First-principles data

* Na2BaBi3TcO13 in R3: hybrid DFT (HSE06) theoretical direct gap E_g^dir 2.16 eV, bandgap calculated with spin–orbit coupling (SOC) 2.09 eV
* CuHgBe5AlTe8 in P-42m, hydrogen interstitial: r2SCAN, against HSE06's band edges donor depth below E_c 1.43 eV, acceptor ionization energy 0.61 eV, deepest defect transition level, from the nearer of the VBM and CBM 0.61 eV, formation energy of interstitial H⁺ with the Fermi level at the valence band maximum 1.30 eV
* KBeB3O6 in C2221: DFT (r2SCAN) mean specific surface energy of the Wulff polyhedron 0.31 J/m2, fractional area of the dominant set of symmetry-equivalent faces on the Wulff polyhedron 69 %, ECS flatness 1.51, particle elongation (Gibbs–Wulff construction) 1.08, E_f of a 5 nm nanoparticle -2.540 eV/atom
* LiMg2BeGa3Te8 in P-4: the study of doping limits (r2SCAN, against HSE06's band edges) Fermi-level limit for hole doping, measured upward from the top of the valence band 0.78 eV, E_C − E_F at the n-type doping limit 0.94 eV, lower of the two doping limits, each measured into the gap from its band edge 0.78 eV